formula; system; theory; remark; result
O vacancy with extra NH, near the a-HfO₂/a-InGa₃Zn₂O₈ interface; 0.2 Å into the amorphous HfO2 from interface 1; TASK; "one site in one model; the glass itself may hold the carrier; the passivant doesn't stay bonded at the defect; includes a wider rearrangement of the stack; the same calculation in HSE06 missed its lab check"; "Et − Ev (+4/+3), a-InGa₃Zn₂O₈ 2.47 eV; Et − Ev (+3/0), a-InGa₃Zn₂O₈ 1.72 eV"
Sn_Ga-H complex near the a-Al₂O₃/a-InGa₃Zn₂O₈ interface; 6.3 Å into the amorphous InGa3Zn2O8 from interface 1; TASK; "one site in one model; one charge is only metastable; the glass itself may hold the carrier; includes a wider rearrangement of the stack; its depth differs with its charge; the same calculation in HSE06 missed its lab check"; Et − Ev (+2/0), a-InGa₃Zn₂O₈ 2.76 eV